Simulation summary

LiMg₁₄Zr [Amm2, No. 38] by revPBE => average DOS within approximately ±0.4 eV of the Fermi level 0.490 states/eV per atom
CuAlTe2 [Amm2] by PBE+D3(BJ) => volumetric mass density 5.980 g/cm^3, mean distance to the closest neighbouring atom 2.672 Å, lattice parameter a 3.751 Å, cell parameter along the b axis 3.736 Å, c 13.70 Å, mean distance between the copper site and the 5 closest atoms 2.755 Å [expt.: CuAlTe2 (chalcopyrite, I-42d): density = 5.47 g/cm³ (298 K)]
Mn [Fm-3m, No. 225] by GGA-PBEsol => average DOS within approximately ±0.2 eV of the Fermi level 1.445 states/eV per atom, mean magnitude of the group velocity on the Fermi surface 4.110 10⁵ m/s, isotropic shear modulus μ (Hill approximation) 141.5 GPa, isotropic Young's modulus in the Voigt–Reuss–Hill (VRH) scheme 368.8 GPa, single-crystal elastic constant C11 429.6 GPa, single-crystal elastic constant C12 252.4 GPa [expt.: Mn (I-43m): shear modulus = 80 GPa, Young's modulus = 201.6 GPa (298 K)]
BaCaOSe [P4/mmm, No. 123], under 4.5 GPa by LDA => calculated band gap Eg 1.3 eV